With PBEsol, we obtain for P substituting for As in ThCr2Si2-type BaRu2As2 (I4/mmm) (1 in 10) a mean density of states in a window of roughly ±0.4 eV centred on EF of 0.394 states/eV per atom. Calculations on Ni₃PdPt₂Si₃ (Amm2) with WC yield a mean density of states in a window of roughly ±0.4 eV centred on EF of 0.271 states/eV per atom. Calculations on Ta₂VC₃ (I4/mmm) with rev-vdW-DF2 yield a mean density of states in a window of roughly ±0.4 eV centred on EF of 0.415 states/eV per atom. Calculations on fcc platinum with PBEsol yield a mean density of states in a window of roughly ±0.4 eV centred on EF of 1.483 states/eV per atom. With LDA, we obtain for Mg substituting for Mn in CuMnO2 (C2/m) (1 in 9) (remark: not the ground state) a mean density of states in a window of roughly ±0.4 eV centred on EF of 0.385 states/eV per atom, a spin polarization ratio near the Fermi energy of 29.37 %, a net spin magnetic moment per cell of 30.62 μB and a max. atomic spin moment ms of 3.570 μB. Calculations on nickel at the aluminum position (Ni(Al)) (next to 8 Al and 4 Ti) in TiGaAl (I4̄m2) (substituted fraction x = 1/8) with LDA yield a mean density of states in a window of roughly ±0.4 eV centred on EF of 0.471 states/eV per atom. With optB88-vdW, we obtain for SnPb₃Ge₄ (I4̄2m) a mean density of states in a window of roughly ±0.4 eV centred on EF of 0.139 states/eV per atom. Calculations on bismuth at the molybdenum position (Bi(Mo)) in BaMo₆S₈ (R3̄) (16.7% Bi doping) with LDA yield a mean density of states in a window of roughly ±0.4 eV centred on EF of 0.419 states/eV per atom. Calculations on silver at the ruthenium position (Ag(Ru)) (site 3 of 4) in Ru₃Pt (P6̄m2) (16.7% Ag doping, -1% biaxial strain in the (0001) plane) with r2SCAN yield a mean density of states in a window of roughly ±0.4 eV centred on EF of 1.012 states/eV per atom. With vdW-DF-cx, we obtain for TaNbAsP (Imm2) a mean density of states in a window of roughly ±0.4 eV centred on EF of 0.230 states/eV per atom. Calculations on TiNbRu2 (P4/mmm) with PBEsol yield a mean density of states in a window of roughly ±0.4 eV centred on EF of 0.818 states/eV per atom. With PBEsol, we obtain for antimony at the selenium position (Sb(Se)) (next to 2 Pt and 1 Zr) in a sheet of ZrPt₂Se₃Te₃ (11.1% Sb doping) a mean density of states in a window of roughly ±0.4 eV centred on EF of 0.226 states/eV per atom. With LDA, we obtain for antimony at the silicon position (Sb(Si)) (next to 3 Ge and 1 Si) in Sn₄GeSi₃ (R3m) (+1% (0001) epitaxial strain, dopant fraction 1/12) (remark: doubtful) a mean density of states in a window of roughly ±0.4 eV centred on EF of 0.218 states/eV per atom. Calculations on La substituting for Y in YB2C2 (P4/mbm) (1 in 8) with LAK yield a mean density of states in a window of roughly ±0.4 eV centred on EF of 0.172 states/eV per atom. Calculations on niobium at the molybdenum position (Nb(Mo)) in MoSiC₂ (P3m1) (25% Nb doping) with LDA yield a mean density of states in a window of roughly ±0.4 eV centred on EF of 0.312 states/eV per atom. With PBEsol, we obtain for Ti2Nb2CN3 (I4/mmm) a mean density of states in a window of roughly ±0.4 eV centred on EF of 0.433 states/eV per atom. With LDA, we obtain for zirconium trichloride (P6₃/mcm) (remark: doubtful) a mean density of states in a window of roughly ±0.4 eV centred on EF of 0.331 states/eV per atom. With PBE+D3(BJ), we obtain for In4Ga2As3Sb3 (Cm) a mean density of states in a window of roughly ±0.4 eV centred on EF of 0.078 states/eV per atom. Calculations on Li₂InGa₂As (P3m1) with PBE yield a mean density of states in a window of roughly ±0.4 eV centred on EF of 0.253 states/eV per atom. Calculations on TiTaRe₂ (Fm3̄m) with r2SCAN yield a mean density of states in a window of roughly ±0.4 eV centred on EF of 0.511 states/eV per atom. With PBE+D3(BJ), we obtain for phosphorus at the tellurium position (P(Te)) (site 4 of 5) in HfPt₂SeTe₅ (P3m1) (substituted fraction x = 1/20) a mean density of states in a window of roughly ±0.4 eV centred on EF of 0.311 states/eV per atom. Calculations on selenium at the antimony position (Se(Sb)) (site 2 of 6) in Ga₇AsSb₆ (R3m) (16.7% Se doping) with r²SCAN+rVV10 yield a mean density of states in a window of roughly ±0.4 eV centred on EF of 0.135 states/eV per atom. Calculations on YTiGe (P4/nmm) with PBE yield a mean density of states in a window of roughly ±0.4 eV centred on EF of 1.047 states/eV per atom. With r²SCAN+D3(BJ), we obtain for neutral antisite nitrogen on the carbon sublattice (N(C)) in Hf₃CN₂ (I4/mmm) (simulation box of 30 atoms) a mean density of states in a window of roughly ±0.4 eV centred on EF of 0.227 states/eV per atom.